First-principles data

ordered Bi2Te0.75S2.25 [Pm]
functional: HSE06+D3(BJ)
hole effective mass mh* harmonically averaged over directions: 0.382 m0

CsK2Ag3C6 [C2/m]
functional: PBEsol+SOC
remark: doubtful: it includes the strain energy of another functional's geometry
formation enthalpy: 0.44 eV atom⁻¹

Th3Te3H3IBr2 [Cm]
functional: HISS
theoretical band-gap energy: 2.84 eV

ZrPt2S2Se4 [P3m1], +4.5% shear strain between [11-20] and [1-100]
functional: r2SCAN+D3(BJ)
average DOS within approximately ±0.2 eV of the Fermi level: 0.102 states/eV per atom
strain energy: 7.840 meV per atom
τ_shear: 2.592 GPa

RbCl2 [I4/mmm]
functional: DFT (PBEsol)
min. optical phonon freq. at Γ (imag. as negative): 22.69 cm^-1
average high-frequency dielectric constant: 3.118
orientationally averaged refractive index in the long-wavelength limit: 1.766
birefringence Δn (ne − no): 0.705

hexagonal Fe3Sn, +2.4% biaxial strain in the (0001) plane
functional: MACE-MPA-0 (machine-learned potential)
min. optical phonon freq. at Γ (imag. as negative): 65.14 cm^-1

Ag2InGaSeTe3 [P1], at 4 GPa
functional: DFT-LDA
theoretical minimum direct energy gap: 0.278 eV

Cs3RbBr4 [Cmmm]
functional: DFT-LDA
remark: doubtful: it includes the strain energy of another functional's geometry
formation enthalpy: -2.08 eV atom⁻¹

WZrMo2S8 [P-6m2]
functional: r2SCAN+D3(BJ)
density: 5.292 g/cc
mean NN distance: 2.443 Å
a: 3.261 Å
unit cell dimension c: 24.66 Å
avg. NN distance at the Zr site (6 neighbors): 2.503 Å

B3N2P [Imm2], +3.6% biaxial strain in the (100) plane
functional: DFT (PBEsol)
remark: doubtful: the gap is so narrow that the bands may be crossed or inverted
theoretical minimum direct energy gap: 0.130 eV

La4Ru4Si3Ge [I4mm]
functional: r2SCAN+SOC
average DOS within approximately ±0.4 eV of the Fermi level: 0.658 states/eV per atom

HfPdAgAl [F-43m]
functional: DFT-LDA
average DOS within approximately ±0.2 eV of the Fermi level: 0.390 states/eV per atom
average Fermi velocity: 5.275 10⁵ m/s
GH: 27.10 GPa
polycrystalline Young's modulus (Hill): 77.10 GPa
single-crystal elastic constant C11: 177.4 GPa
single-crystal elastic constant C12: 159.2 GPa